At the rev-vdW-DF2 level, MoO₂Br₂* dissociation to MoOBr₂* + O* on CO/Mo(110) with 10.7 CO species/nm² (lateral cell area: 1.12 nm²) (remark: the saddle has no imaginary mode on a rigid slab; further bonds break past the saddle) shows a TS Mo···O distance (bond cleavage) of 2.69 Å, a transition-state net Bader charge of the adsorbate of -1.09 e and a ZPE difference between transition state and initial state of 0.01 eV.